Simulation summary

PdNiGeSi(1 0 0) surface (#31), 7.0 Å slab
functional: PW91
E_vac − EF: 4.6 eV

NbWGeSi3 (#6), neutral niobium vacancy (next to 2 Ge and 8 Si), 24-atom cell, chemical potentials of the pure elements
functional: r²SCAN+SOC
remark: doubtful: it includes the strain energy of another functional's geometry
defect formation enthalpy ΔHf: 3.9 eV

Ga5Al2PAs6 (Cm), Zn substituting for Al (site 2 of 2), 1 in 6
functional: DFT-PBE
remark: doubtful
substitution energy E_sub: 1.0 eV

ordered Al0.5Ga0.5P (#8)
functional: DFT-PBEsol
E_form: -0.5 eV/atom